When Al₂O₃ in C2/m, No. 12 is calculated with r2SCAN, of the electrons alone, at long wavelengths, the birefringence is 0.016 and the index of refraction is 1.688. Measurements on Al2O3 (corundum, R-3c) find a size of the birefringence of 0.008 (single crystal, visible). Measurements on Al2O3 (phase not stated) find a refractive index of 1.77 (approximate).